the transition state of the gas-phase protolysis Ru(C2H5)Cp(CO)2 + HCl → RuCpCl(CO)2 + C2H6, singlet path, step 1 of 2; ωB97X-D3(BJ); unsigned imaginary frequency ν_i: 1122 cm⁻¹; length of the extra ruthenium-hydrogen bond connecting the two reaction partners: 1.98 Å; Ru-H MBO (additional reactant–reactant bond): 0.16; sum of Hirshfeld charges on the atoms of the first reactant: 0.41 e
transition state of the gas-phase protolysis Rh(cod)Cp + HCl → Rh(cod)Cl + CpH, singlet path; cod: 1,5-cyclooctadiene; ωB97X-D3(BJ); unsigned imaginary frequency ν_i: 275 cm⁻¹; sum of Hirshfeld charges on the atoms of the first reactant: 0.50 e